DFT results

MgNbFe4 (space group F-43m) by DFT (r2SCAN) -> theoretical band gap E$_g$ 0.00 eV